First-principles data

[rev-vdW-DF2] unmodified iridium (111), ordered monolayer of the amine C18H39N (R-NH2 → RNH2*, R = octadecyl), grafting density 4.49 molecules/nm², 2 per simulation cell (remark: this kind of calculation missed its lab check): monolayer thickness (from the uncoated surface's top atom to the molecules', not counting H) = 20.3 Å
[rev-vdW-DF2] unmodified copper (100), ordered monolayer of the phosphonic acid C11H23O3P (R-PO(OH)2 → RPO3H* + ½ H2, R = undec-10-enyl), grafting density 4.51 molecules/nm², 2 per simulation cell (remark: this kind of calculation missed its lab check): monolayer thickness (from the uncoated surface's top atom to the molecules', not counting H) = 14.0 Å